Calculated properties

compound  space group  functional  remark  highest zone-center phonon frequency [cm⁻¹]
HfZrN₂  #123  GGA-PBEsol  without LO-TO splitting  526
Co₄HfZrSi₄  #12  MACE-MPA-0 (machine-learned potential)  without LO-TO splitting  470
HfTiN₂  #59  MACE-MPA-0 (machine-learned potential)  without LO-TO splitting  600
Au₃AgIn  #156  GGA-PBE  without LO-TO splitting  142
In₄AlSb₅  #8  GGA-PBEsol  without LO-TO splitting  294
KAuCl₄  #140  PET-OMAD-S+D3(BJ) (machine-learned potential)  without LO-TO splitting  348
In4AlAs5  I-4m2  GGA-PBEsol  without LO-TO splitting  338
TiTaNbC3  I4mm  MACE-MPA-0 (machine-learned potential)  without LO-TO splitting  658
Ni₂SiGe  #26  MACE-MPA-0 (machine-learned potential)  without LO-TO splitting  342
CuIn4  Ccce  PET-OMAD-S (machine-learned potential)  without LO-TO splitting  169
ScVSi4  F222  PET-OMat-S (machine-learned potential)  without LO-TO splitting  444
Sn₅Sb  #8  MACE-MPA-0 (machine-learned potential)  without LO-TO splitting  114